Simulation summary

We ran r2SCAN on r2SCAN+rVV10 geometries on a surface Si atom (bonded to H and 2 Si, and to Cl of the adsorbate; level with the adsorbate-free surface's top heavy atom) beside reacted GeCl4 (split into Cl3Ge (on Si) and Cl (on Si)) on H/Si(100)-(2×1) (1 ML, one H per dimer atom) (coverage 0.85 per nm²) (remark: other products may be lower) and found that its ground-state Bader charge of Si is 1.13 e and its QTAIM charge of Si in the presence of the core hole, including the hole's charge is 0.18 e.
We ran r2SCAN on r2SCAN+rVV10 geometries on a surface Si atom (bonded to 4 O; 1.4 Å below the surface's top heavy atom; one of 4 alike) of α-cristobalite SiO2(101) surface with 4.9 single silanol groups per nm² and found that its ground-state Bader charge of Si is 3.23 e and its QTAIM charge of Si in the presence of the core hole, including the hole's charge is 3.50 e.